Computed values

[PBEsol] InCuO in P2/c, +4.5% uniaxial strain along [100], other dimensions held: calculated band gap = 0.00 eV
[HSEsol+SOC] hexagonal ordered NiTe0.5Se0.5 in P-6m2, no. 187: calculated band gap = 0.00 eV
[HSE06@PBE] tetragonal Ba3O2Se in I4/mmm, no. 139: calculated band gap = 2.69 eV
[vdW-DF-cx] tetragonal Bi2OSe2 in P4/nmm, no. 129: calculated band gap = 0.87 eV
[PBE] orthorhombic hafnium(IV) silicate in Cmmm, no. 65, uniaxially strained by +1.5% along [001]: calculated band gap = 1.89 eV; vs experimental value: unstrained HfSiO4 (amorphous): band gap 6.0 eV
[B3LYP] rhombohedral Ga2Al2AsSb3 in R3m, no. 160, uniaxially strained by -2.25% along [0001]: calculated band gap = 1.29 eV
[RPBE] Zr2Ag in I4/mmm, at 1.5 GPa: calculated band gap = 0.00 eV
[PBE] BaSrCu2O4 in Amm2: calculated band gap = 0.00 eV
[LDA] beta-MoGe2 in I4/mmm, +1% biaxial strain in the (001) plane: calculated band gap = 0.00 eV; vs experimental value: unstrained MoGe2 (phase not stated): band gap 0 eV (metallic, no gap)
[HSE06] orthorhombic GeSc2SeTe3 in Imm2, no. 44, ε_biax = +4.5% in the (100) plane, all other strains zero: calculated band gap = 1.10 eV
[GLLB-SC] cubic K2AgAsI6 in Fm-3m, no. 225, at 2 gigapascals: calculated band gap = 0.40 eV
[HSE06+D3(BJ)-ATM] trigonal Ga5AlN6 in P3m1, no. 156: calculated band gap = 3.45 eV